Calculations on the indium gallium nitride InGaN₂ [R3m] (+1% strain along the [0001] axis, no transverse cell relaxation) with PBEsol yield an average nearest-neighbor distance ⟨d_NN⟩ of 2.000 Å, a shortest In–neighbor distance in the first coordination shell of 2.113 Å and a longest In–X distance (X = first-shell neighbor) of 2.180 Å.

Calculations on Mo₂S₂SeTe [P3m1] (+2% strain along the [0001] axis, no transverse cell relaxation) with PBE+D3(BJ) yield an average nearest-neighbor distance ⟨d_NN⟩ of 2.503 Å, a shortest Mo–neighbor distance in the first coordination shell of 2.427 Å and a longest Mo–X distance (X = first-shell neighbor) of 2.700 Å.

Calculations on Ga₂Al₇P₃As₆ [Cm] (-4.5% strain along the [100] axis, no transverse cell relaxation) with PBEsol yield an average nearest-neighbor distance ⟨d_NN⟩ of 2.366 Å, a shortest As–neighbor distance in the first coordination shell of 2.387 Å and a longest As–X distance (X = first-shell neighbor) of 2.432 Å.

Calculations on Al4PAs3 [Amm2] (+3.6% shear strain between [001] and [010]) with PBEsol yield an average nearest-neighbor distance ⟨d_NN⟩ of 2.412 Å, a shortest Al–neighbor distance in the first coordination shell of 2.375 Å and a longest Al–X distance (X = first-shell neighbor) of 2.482 Å.

Calculations on the gallium bromide Ga₄Br₇ [R-3m] ((0001) biaxial strain, ε_∥ = +1.5%, ε_⊥ = 0) with r2SCAN yield an average nearest-neighbor distance ⟨d_NN⟩ of 2.571 Å, a shortest Br–neighbor distance in the first coordination shell of 2.327 Å and a longest Br–X distance (X = first-shell neighbor) of 2.555 Å.

Calculations on half-Heusler PtTiGe ((111) biaxial strain, ε_∥ = +1%, ε_⊥ = 0) with PBEsol yield an average nearest-neighbor distance ⟨d_NN⟩ of 2.571 Å, a shortest Pt–neighbor distance in the first coordination shell of 2.571 Å and a longest Pt–X distance (X = first-shell neighbor) of 2.584 Å.

Calculations on the manganese zinc oxide MnZn₂O₃ [Cm] (in the CoZn₂O₃ lattice) with PBEsol yield an average nearest-neighbor distance ⟨d_NN⟩ of 1.953 Å and a mean distance d_avg of the 4 nearest atoms from the Mn site of 1.991 Å.

Calculations on intermetallic Ca₃Ga₈ [Immm] ((001) biaxial strain, ε_∥ = +2%, ε_⊥ = 0) with r2SCAN yield an average nearest-neighbor distance ⟨d_NN⟩ of 2.723 Å, a shortest Ca–neighbor distance in the first coordination shell of 3.259 Å and a longest Ca–X distance (X = first-shell neighbor) of 3.428 Å.

Calculations on the cobalt zinc oxide CoZn₅O₆ [P3m1] ((0001) biaxial strain, ε_∥ = +2%, ε_⊥ = 0) with PBEsol yield an average nearest-neighbor distance ⟨d_NN⟩ of 1.990 Å, a shortest Co–neighbor distance in the first coordination shell of 1.965 Å and a longest Co–X distance (X = first-shell neighbor) of 1.987 Å.

Calculations on the tungsten molybdenum silicide W₂MoSi₆ [C222] ((010) biaxial strain, ε_∥ = +1%, ε_⊥ = 0) with PBEsol yield an average nearest-neighbor distance ⟨d_NN⟩ of 2.580 Å, a shortest Mo–neighbor distance in the first coordination shell of 2.588 Å and a longest Mo–X distance (X = first-shell neighbor) of 2.670 Å.

With PBEsol, we obtain for the potassium bismuth oxide K₃BiO₃ [P2₁3] ((111) biaxial strain, ε_∥ = -2.25%, ε_⊥ = 0) an average nearest-neighbor distance ⟨d_NN⟩ of 2.315 Å, a shortest O–neighbor distance in the first coordination shell of 2.062 Å and a longest O–X distance (X = first-shell neighbor) of 2.066 Å.

Calculations on an ultrathin sheet of hafnium niobium sulfide HfNbS₄ (isotropic in-plane strain of +2%) with PBEsol yield an average nearest-neighbor distance ⟨d_NN⟩ of 2.491 Å, a geometric thickness (center to center of the outermost atoms) of 2.954 Å, a shortest Nb–neighbor distance in the first coordination shell of 2.480 Å and a longest Nb–X distance (X = first-shell neighbor) of 2.490 Å.

Calculations on cuprous oxide [Pn-3m] (+4.5% strain along the [110] axis, no transverse cell relaxation) with PBEsol yield an average nearest-neighbor distance ⟨d_NN⟩ of 1.867 Å, a shortest Cu–neighbor distance in the first coordination shell of 1.865 Å and a longest Cu–X distance (X = first-shell neighbor) of 1.871 Å.

Calculations on GeSi₃O₈ [C2] ((001) biaxial strain, ε_∥ = +1.6%, ε_⊥ = 0) with LDA yield an average nearest-neighbor distance ⟨d_NN⟩ of 1.623 Å, a shortest Si–neighbor distance in the first coordination shell of 1.609 Å and a longest Si–X distance (X = first-shell neighbor) of 1.619 Å.

Calculations on CaTiCd4Sb4 [P2/m] (+2.4% uniaxial strain along [010], other dimensions held) with PBEsol yield an average nearest-neighbor distance ⟨d_NN⟩ of 2.914 Å, a shortest Ca–neighbor distance in the first coordination shell of 3.166 Å and a longest Ca–X distance (X = first-shell neighbor) of 3.779 Å.

With r2SCAN, we obtain for the vanadium tin silicide V₁₀Sn₃Si₃ [P-62m] (in the V₁₀Ge₃Si₃ lattice) an average nearest-neighbor distance ⟨d_NN⟩ of 2.404 Å and a mean distance d_avg of the 11 nearest atoms from the Sn site of 2.639 Å.